Simulation summary

Crystal & System & Theory & Remark & Initial-state O 1s binding-energy shift (relative to its element's mean in the defect-free film) [eV] & Initial-state O 1s binding-energy shift (relative to the same atom without the defect) [eV] \\
\hline
low-density a-InGaZnO4 model with ρ = 4.75 g·cm⁻³ & O atom (bonded to 2 Ga and 1 Zn; 3.13 Å from the defect) at an O vacancy (charge 0; the missing O was bonded to 2 In and 1 Ga; nearest metals Ga at 1.9 Å, In at 1.9 Å, In at 2.4 Å, Zn at 3.3 Å and Zn at 3.4 Å) & r2SCAN meta-GGA & not checked against measurements; a learned potential made the glass; the structure isn't a minimum in HSE06; with the core hole its sign may differ & 0.17 & -0.45 \\